Calculated properties

Crystal, Space group, Functional, Mean atomic volume [Å³ per atom]
LiVCl3, P-31m, r2SCAN+U+rVV10, 19.7